formula & space group & functional & remark & electronic heat conductivity λ$_e$ at 300 K by the Wiedemann–Franz–Lorenz law [W/m·K] & ratio of bulk to shear moduli (K/G) & longitudinal sound velocity [km/s] & transverse sound velocity [km/s] & Debye velocity [km/s] & T$_D$ [K] & κ$_{min}$ [W/m·K] \\
\hline
CaLaAg2 & Fm-3m & DFT (r2SCAN) & metallic, and in good metals electrons carry most of the heat & 28 & 2.52 & 3.51 & 1.79 & 2.00 & 201 & 0.45 \\
Sr$_2$Ni$_2$Ir & Immm & DFT (r2SCAN) & metallic, and in good metals electrons carry most of the heat & 33 & 2.00 & 3.65 & 2.00 & 2.23 & 241 & 0.56 \\
Ti$_3$TaC$_2$As$_2$ & P3m1 & DFT (r2SCAN) & metallic, and in good metals electrons carry most of the heat & 15 & 1.77 & 6.63 & 3.76 & 4.18 & 523 & 1.4 \\
Zr$_3$Ti$_3$CoSe$_2$ & P$\bar{6}$2m & DFT (r2SCAN) & metallic, and in good metals electrons carry most of the heat & 11 & 1.76 & 6.02 & 3.43 & 3.81 & 439 & 1.1 \\
Rh2ZrGa & I4/mmm & DFT (r2SCAN) & metallic, and in good metals electrons carry most of the heat & 40 & 2.62 & 5.51 & 2.77 & 3.11 & 371 & 0.99 \\
Ti$_6$O & Cmmm & DFT (r2SCAN) & metallic, and in good metals electrons carry most of the heat & 17 & 1.52 & 7.24 & 4.29 & 4.75 & 574 & 1.5 \\
Nb$_3$Mo$_3$SnGe & R3 & DFT (r2SCAN) & metallic, and in good metals electrons carry most of the heat & 13 & 1.95 & 6.12 & 3.38 & 3.76 & 438 & 1.1 \\
CaLaCuAu & F$\bar{4}$3m & DFT (r2SCAN) & metallic, and in good metals electrons carry most of the heat & 25 & 2.56 & 3.48 & 1.76 & 1.97 & 203 & 0.47 \\
Y$_2$ZrNiCu$_2$Al$_3$ & Amm2 & DFT (r2SCAN) & metallic, and in good metals electrons carry most of the heat & 13 & 2.21 & 5.43 & 2.89 & 3.22 & 367 & 0.91 \\
SrMgAgSi2 & I-4m2 & DFT (r2SCAN) & metallic, and in good metals electrons carry most of the heat & 69 & 1.33 & 5.48 & 3.36 & 3.71 & 400 & 0.89 \\
LaYGe2 & Amm2 & DFT (r2SCAN) & metallic, and in good metals electrons carry most of the heat & 12 & 1.61 & 4.70 & 2.74 & 3.04 & 310 & 0.66 \\
AgIn$_2$ & Fm$\bar{3}$m & DFT (r2SCAN) & metallic, and in good metals electrons carry most of the heat & 88 & 3.19 & 3.18 & 1.49 & 1.68 & 173 & 0.41 \\
MoPd5 & P-62m & DFT (r2SCAN) & metallic, and in good metals electrons carry most of the heat & 16 & 3.87 & 4.96 & 2.17 & 2.45 & 297 & 0.86 \\
vanadium monosulfide & P$\bar{6}$m2 & DFT (r2SCAN) & metallic, and in good metals electrons carry most of the heat & 45 & 1.10 & 7.54 & 4.84 & 5.32 & 668 & 1.7 \\
ScTiCu & P4/nmm & DFT (r2SCAN) & metallic, and in good metals electrons carry most of the heat & 11 & 2.33 & 5.53 & 2.89 & 3.23 & 372 & 0.94 \\
HfRh$_2$Zn & Fm$\bar{3}$m & DFT (r2SCAN) & metallic, and in good metals electrons carry most of the heat & 52 & 2.42 & 5.02 & 2.59 & 2.90 & 350 & 0.93 \\